First-principles data

PET-MAD corrected by r2SCAN+U, by classical dynamics run on BaLaF5 [C2/c], element: F, temperature: 800, vacancies: 1 finished: base-10 logarithm of the fluorine tracer diffusivity D* (or its upper bound) at 800 K and 1% vacancies on the F sublattice, by MD using a DFT-corrected machine-learning potential = -6.17 cm²/s, log10 partial ionic conductivity of fluorine at 800 K with 1% of F sites unoccupied (DFT-corrected force-field MD, value or upper bound) = -0.85 S/cm